First-principles data

formula & symmetry & case & functional & remark & surface energy [J/m2] \\
\hline
Mg9Al2P8 & Cc, No. 9 & (010) face & r2SCAN & - & 1.19 \\
NaMg26Se26I & F-43m, No. 216 & (331) face & r2SCAN & may be polar & 0.65 \\
GdHg7Zn8PSe8S7 & Cm, No. 8 & (11-1) face & r²SCAN+rVV10 & - & 0.48 \\
AcNiC2 & Amm2 & (113) surface, no spin & PBEsol & - & 1.25 \\
Li2NiMn3O8 & P4332 & (100) surface & r2SCAN & - & 1.31 \\
Sc2Zr7N10 & R-3m, No. 166 & (0001) face & r2SCAN & - & 0.40 \\
Ga4As2O9 & Pmna, No. 53 & (110) face & r2SCAN & - & 1.03 \\
Ag2Co2Te5Se & Pmmn, No. 59 & (021) face & r2SCAN & - & 0.34 \\
PbVO3(OH) & Pc, No. 7 & (010) face & r²SCAN+rVV10 & - & 0.29 \\
LuScZrWRu4 & R3m, No. 160 & (01-18) face & r2SCAN & - & 2.23 \\
CsSrRu4As4 & P4/mmm, No. 123 & (001) face & r2SCAN & - & 0.33 \\
Bi8In3IrTa3SbO28 & P1, No. 1 & (011) face & r2SCAN & may be polar & 0.90 \\
ZrGeSi & Cmcm, No. 63 & (010) face & r2SCAN & - & 1.41 \\
ZrCu2Zn3 & P6/mmm, No. 191 & (0001) face & r2SCAN & - & 1.77 \\
Zn2P2Se6 & R-3, No. 148 & (01-18) face & r2SCAN & - & 0.10 \\
CeThO4 & P-3m1, No. 164 & (0001) face & r²SCAN+rVV10 & - & 0.65 \\
AlCrO3 & R32, No. 155 & (01-12) face & r2SCAN & - & 1.77 \\
Zr2GeO6 & P2/c & (010) surface & r2SCAN & - & 1.23 \\
La3InN2 & P63/mmc, No. 194 & (10-10) face & r2SCAN & - & 0.72 \\
AlTa4S8 & R3m & (01-12) surface & r2SCAN & - & 0.45 \\
thenardite-type Ag2SO4 & - & (111) face & r2SCAN & - & 0.33 \\
TiGeSi & Cmcm, No. 63 & (041) face & r2SCAN & - & 1.20 \\
NiGaSn & R-3m & (01-12) surface, no spin & r2SCAN & - & 0.91 \\
GaAl3SbAs3 & Pmm2, No. 25 & (122) face & r2SCAN & - & 0.74 \\
YHgHf2N2 & P63/mmc, No. 194 & (20-21) face & r2SCAN & - & 1.68 \\
V5B6 & I41/amd, No. 141 & (118) face & r2SCAN & - & 3.37 \\
MgAl2Ta2WN6 & Cmcm, No. 63 & (001) face & r2SCAN & - & 2.90 \\
Ti2VBC2 & Cmcm, No. 63 & (111) face & r2SCAN & - & 2.16 \\
IrOsSbTeS2 & Pca21, No. 29 & (110) face & r²SCAN+rVV10 & - & 1.61 \\
FeB-type HfSi & - & (110) face & r2SCAN & - & 1.89 \\
Zn4As2Se & I-42d, No. 122 & (323) face & r²SCAN+rVV10 & - & 0.54 \\
BaCu2O2 & I41/amd, No. 141 & (101) face & r2SCAN & - & 0.84 \\